{"compound": "TiRu3O8", "space_group": "P2/m", "system": "neutral O vacancy (site 2 of 4), 48-atom cell", "method": "DFT-PBEsol", "density of states within about 0.4 eV of the Fermi level [states/eV per atom]": 0.603}
{"compound": "(11-20)-oriented HgZn3S3Te surface", "space_group": "P3m1", "system": "6.0 Å film", "method": "DFT-PBEsol", "ionization energy [eV]": 5.66}
{"compound": "Ba5Sb3", "space_group": "P6_3/mcm", "system": "neutral Ba vacancy (14-fold site), 32-atom cell, Sb-rich", "method": "DFT-r2SCAN", "formation energy [eV]": -1.08}
{"compound": "(010)-oriented Ni6GaAl5 surface", "space_group": "Cmmm", "system": "12.2 Å film", "method": "DFT-r2SCAN", "work function [eV]": 4.81}
{"compound": "Hg2Zn5Se2Te5", "space_group": "P1", "system": "Bi substituting for Hg (next to 4 Te), 1 in 4", "method": "r²SCAN+SOC", "calculated widest gap near the Fermi level [eV]": 0.388, "calculated gap between filled and empty levels [eV]": 0.000}
{"compound": "RhCoZnSn", "space_group": "F-43m", "system": "(110) surface, 6.4 Å film", "method": "DFT-HSE06", "remark": "doubtful", "work function [eV]": 4.46}
{"compound": "BaMg9Al3", "space_group": "P-1", "system": "neutral interstitial Mg, 26-atom cell, from the pure elements", "method": "DFT-PBEsol", "formation energy [eV]": 1.50}
{"compound": "Ru3IrCo3", "space_group": "P3m1", "system": "Mn substituting for Ru (site 6 of 6), 16.7% Mn", "method": "DFT-r2SCAN", "density of states within about 0.4 eV of the Fermi level [states/eV per atom]": 0.921, "spin polarisation near the Fermi level [%]": -12.89, "net spin moment of the cell [μB]": 13.26, "largest spin moment on one atom [μB]": 3.039}